1. tetragonal platinum zinc silicide (Pt<sub>7</sub>ZnSi<sub>2</sub>) (I4/mmm), neutral Zn-on-Pt antisite (Zn<sub>Pt</sub>) (4-fold site), 30 atoms per supercell: HSE12 mean density of states in a window of roughly ±0.4 eV centred on E<sub>F</sub> 0.285 states/eV per atom
2. tetragonal Nb-Al compound NbAl (P4/nmm): hybrid DFT (HSE06) mean density of states in a window of roughly ±0.4 eV centred on E<sub>F</sub> 0.471 states/eV per atom
3. D019 Ir<sub>3</sub>Mo, Nb substitutional on Mo (Nb<sub>Mo</sub>), x_Nb = 16.7%: HSEsol mean density of states in a window of roughly ±0.4 eV centred on E<sub>F</sub> 0.433 states/eV per atom
4. BaSrMn2O5 (P4/mmm), Ni substituting for Mn, 1 in 8: N12 (remark: not the ground state) mean density of states in a window of roughly ±0.4 eV centred on E<sub>F</sub> 0.325 states/eV per atom, spin polarization P close to the Fermi level 1.77 %, total spin moment per cell 25.37 μ_B, largest on-site spin moment 3.318 μ_B
5. V4Cu3Ni (Fmm2): DFT (PBEsol) mean density of states in a window of roughly ±0.4 eV centred on E<sub>F</sub> 0.946 states/eV per atom
6. tetragonal palladium silver telluride (Pd<sub>4</sub>Ag<sub>3</sub>Te) (I4/mmm), neutral Ag-on-Te antisite (Ag<sub>Te</sub>), 32 atoms per supercell: hybrid DFT (HSE06) mean density of states in a window of roughly ±0.4 eV centred on E<sub>F</sub> 0.269 states/eV per atom
7. monoclinic Ba-Zn-In compound Ba<sub>2</sub>Zn<sub>3</sub>In<sub>2</sub> (C2/m), Al substitutional on Zn (Al<sub>Zn</sub>) (4-fold site), sublattice concentration 1/12: HISS mean density of states in a window of roughly ±0.4 eV centred on E<sub>F</sub> 0.569 states/eV per atom
8. Hf3Ru4Al (R-3m): OFR2 mean density of states in a window of roughly ±0.4 eV centred on E<sub>F</sub> 0.422 states/eV per atom